DFT results

DFT (r2SCAN) run on amorphous InGaZnO4 with a low mass density of 4.75 g cm⁻³, O atom (bonded to 2 In, 1 Ga and 1 Zn; 2.57 Å from the defect) at an O vacancy holding one H (charge +1; as H on metal; the missing O was bonded to 1 In, 1 Ga and 2 Zn; nearest metals Zn at 1.7 Å, Zn at 1.9 Å, Ga at 2.2 Å, In at 2.5 Å and Zn at 3.1 Å) (remark: such values missed their lab check; a learned potential made the glass) finished: C_Q (e²qQ/h) of ¹⁷O = 4.71 MHz, EFG asymmetry parameter η = 0.08